Calculated properties

r²SCAN+rVV10 gives the reaction Si-O + CH3OH → Si-OCH3 + H-O of one molecule with one Si-O bond in SiO2 with an amorphous structure (for one representative 1.62 Å Si–O bond, attacked Si coordinated by 4 O, leaving O by 2 Si, Si–O–Si angle 142°) (remark: barely checked against measurements; a learned potential made the glass; probably about 0.2 eV too low, to judge by coupled cluster on molecules) a transition-state energy relative to the gas-phase molecule and pristine glass of 1.27 eV and an activation energy relative to the molecule's lowest-energy state next to the bond of 1.84 eV.